crystal	method	relative surface area of {100} faces [%]
crystalline ZrN (B1) at N-richness level 0.42	PBE surface energies in the Wulff construction	93.2